Calculated properties

Task: estimate the r2SCAN result for Li3N (P6/mmm).
Answer: convex hull distance ΔE_hull 0.0 meV per atom, cohesion energy 2.83 eV per atom and volumetric mass density 1.33 g/cm^3
In experiments on it, the density is 1.27 g/cm³.

Q: What does r2SCAN with spin–orbit coupling give for free carriers (electrons) in Ta₂W₂O₁₁ (R-3m)?
A: The S (300 K, doping 1e+18 cm⁻³) is -464 uV/K, the S (300 K, doping 1e+19 cm⁻³) is -270 uV/K, the S (300 K, doping 1e+20 cm⁻³) is -108 uV/K and the S (300 K, doping 1e+21 cm⁻³) is -40 uV/K.

Task: estimate the r2SCAN result for AgCuF4 (P21/c).
Answer: average on-site force constant of Ag 187 N/m, average on-site force constant of Cu 252 N/m and average on-site force constant of F 100 N/m

Q: What does r2SCAN with spin–orbit coupling give for holes in Sr6TiO8 (Fm-3m)?
A: The maximum power factor per unit relaxation time (PF/τ) at 300 K is 35 ×10¹⁰ W/(m K² s), the maximum power factor per unit relaxation time (PF/τ) at 600 K is 50 ×10¹⁰ W/(m K² s) and the maximum power factor per unit relaxation time (PF/τ) at 900 K is 51 ×10¹⁰ W/(m K² s).

Q: What does HSE06 with spin–orbit coupling give for Sb4Se3S3 (P21/m)?
A: The σ/τ in the direction of maximum conductivity at zero doping and T = 900 K is 0.0027 ×10¹⁸ per Ω m s, the σ_2/τ (undoped, 900 K) is 0.00064 ×10¹⁸ per Ω m s and the lowest principal conductivity over scattering time at 900 K without doping is 0.00026 ×10¹⁸ per Ω m s.

Q: What does r2SCAN give for Ca₆GaN₅ (P6₃/mcm)?
A: The frequency-pressure slope of the highest phonon mode is 8.3 cm-1/GPa, the −d ln ω_max/d ln V is 0.91, the lowest mode gamma of vibrations at 50 cm-1 or higher is 0.2 and the incompressibility is 79 GPa.

Task: estimate the r2SCAN+U result for magnesium manganite (I4₁/a) (absolute temperature 600 K).
Answer: force from third-order IFCs as % of that from second-order IFCs at classical thermal displacements 21, Γ_4ph as a percentage of Γ_total for heat-carrying phonons 6 and percentage of κ_lat carried by phonon coherences 10

Task: estimate the r2SCAN result for LaZn₂PN₄ (I-42m) (absolute temperature 300 K).
Answer: median mean free path of heat carriers 67 nm, κ-weighted median phonon speed 3.4 km s⁻¹ and median τ_ph (heat carriers) 17 ps

Q: What does r2SCAN give for cesium tetrafluoroaluminate (P-62m)?
A: The electron Fröhlich coupling constant is 4.87, the electron polaron binding energy E_p is 198 meV, the electron polaron effective mass is 2.1 m₀ and the average LO phonon energy is 38 meV.

Task: estimate the r2SCAN+U and HSE06 result for MnInO3 (P63cm).
Answer: vibrational frequency with the highest IR intensity 320 1/cm, highest infrared intensity among the vibrational modes 1720 km/mol, total IR intensity 4537 km/mol and highest infrared-active longitudinal optical mode frequency 739 1/cm

Task: estimate the r2SCAN result for B2 ScAu (remark: has imaginary modes; without LO-TO splitting).
Answer: highest phonon wavenumber at q = 0 (without LO–TO splitting) 143 1/cm

Q: What does r2SCAN+U give for MnIn₂F₆ (P-1)?
A: The Mn-projected ⟨ω_ph⟩ is 191 1/cm, the In-projected ⟨ω_ph⟩ is 141 1/cm and the F-projected ⟨ω_ph⟩ is 259 1/cm.